1. wurtzite aluminum nitride, nearest-neighbor Li_Al–C_N pair, charge 0, spin 1/2, about Cs symmetry, nucleus: Al with 3 N at 1.84 to 2.01 Å, 1 C at 1.90 Å and 2 Al at 2.53 Å, 1.9 Å from the atom with the most spin: HSE06 (remark: this charge is never the stable one; the isotropic part lacks core polarization) principal ²⁷Al hyperfine coupling of smallest magnitude -32.7 MHz, intermediate-magnitude principal value of the ²⁷Al hyperfine tensor -33.4 MHz, aluminum-27 A-tensor principal value with the largest magnitude -34.9 MHz